DFT results

- bare Ag(111) slab, surface Ag atom (bonded to 9 Ag, and to Cl of the adsorbate; level with the adsorbate-free surface's top heavy atom; one of 3 alike) beside the adsorbed product of the step MoO2Cl2 → MoO2Cl* + Cl*, coverage = 0.87/nm2: PBEsol ΔSCF on r²SCAN+rVV10 geometries (remark: its lab check passed, but had no case like this; the product may have lower forms) Ag 3d5/2 core-level binding energy relative to E_F (calibrated against one experimental peak) 368.08 eV, Ag 3d5/2 core-level shift with respect to the substrate line -0.23 eV